Calculated properties

compound	case	theory	remark	Zn 1s binding energy shift in the initial-state approximation, relative to the Zn mean in the pristine film [eV]	ΔEB(Zn 1s, initial state) with respect to the same site in the defect-free cell [eV]
amorphous gallium zinc oxide with an atomic Ga:Zn ratio of 1:5	Zn atom (bonded to 4 O; 3.87 Å from the defect) at an O vacancy (charge +2; the missing O was bonded to 1 Ga and 3 Zn; nearest metals Ga at 2.0 Å, Zn at 2.1 Å, Zn at 2.6 Å, Zn at 2.7 Å and Ga at 3.2 Å)	DFT-r2SCAN	not checked against measurements; a learned potential made the glass; without the cell's charged background, about 0.2 eV higher per unit of positive charge; with the core hole its sign may differ	0.48	0.57